Compound; Case; Method; Remark; Initial-state contribution to the O 1s binding energy shift from the average over O atoms in the defect-free film [eV]; Initial-state contribution to the O 1s binding energy shift, referenced to the same atom with no defect present [eV]
amorphous-phase InGaZnO4; "O atom (bonded to 1 In, 1 Ga and 1 Zn; 2.98 Å from the defect) at an O vacancy holding one H (charge -1; as H on metal; the missing O was bonded to 1 In, 2 Ga and 1 Zn; nearest metals Zn at 1.8 Å, Ga at 2.2 Å, Ga at 2.4 Å, In at 2.5 Å and Ga at 2.9 Å)"; r2SCAN; "not checked against measurements; a learned potential made the glass; it may ionize in a larger cell; metals trap two of the electrons, and in HSE06 such forms are almost never as stable as charge +1; includes a lasting rearrangement of the glass; without the cell's charged background, about 0.2 eV higher per unit of positive charge; with the core hole its sign may differ"; -0.05; 0.11